Compound  Case  Functional  Remark  lg(r_net / s⁻¹) per site, competing pathways excluded, T = 150 °C  lg(r_net / s⁻¹) per site, competing pathways excluded, T = 250 °C  lg(r_net / s⁻¹) per site, competing pathways excluded, T = 350 °C
a-SiO2 (4.1 OH/nm²)  reaction O-H* + Ru(EtCp)2 → O-Ru(EtCp)* + EtCpH (Ru(EtCp)2 = bis(ethylcyclopentadienyl)ruthenium) at a full inhibitor layer of benzotriazole (bound by benzotriazole + OH* → C6H4N3* + H2O; 2.1 per nm²), at a gas pressure of 10 Pa, in a 1.45 nm² simulation cell  transition-state theory on optB88-vdW//r2SCAN+rVV10  not checked against measurements; an unconfirmed saddle; one patch of a glass that a learned potential made; the separated products may be too high; the slab has a lower form; with estimated vibrations  -16.6  -13.5  -11.8
β-Si3N4(0001) with 6.0 OH and 6.0 NH per nm²  reaction O-[C3H9Si]* + Ru(EtCp)2 → O-Ru(EtCp)* + [C3H9Si]EtCp (Ru(EtCp)2 = bis(ethylcyclopentadienyl)ruthenium) at a full inhibitor layer of (dimethylamino)trimethylsilane (bound by SiMe3(NMe2) + H* → SiC3H9* + C2H7N; 2.0 per nm²), 1.50 nm² cell, gas at 10 Pa  transition-state theory on r2SCAN+rVV10  not checked against measurements; from a constrained structure, not a true saddle; the final products' energy is unknown; the slab has a lower form; with estimated vibrations  -58.3  -47.4  -39.9